We ran r²SCAN on trigonal AlSnO3 (P-31m, no. 162) and found that its formation enthalpy is -2.4 eV/atom.
In the lab, Ag0.5Au0.5 (alloy, Fm-3m) shows a formation enthalpy of -0.95 kcal/mol (solid solution). When orthorhombic AuAg (Pmma, no. 51) is calculated with PET-MAD-S 1.6 (machine-learned potential), the formation enthalpy is 0.0 eV/atom.
We ran optB86b-vdW on Mg4La2Zn3Hg (Amm2) (remark: doubtful: it includes the strain energy of another functional's geometry) and found that its formation enthalpy is -0.3 eV/atom.
When SrCdOTe (Cmc21) is calculated with HSE, the formation enthalpy is -1.6 eV/atom.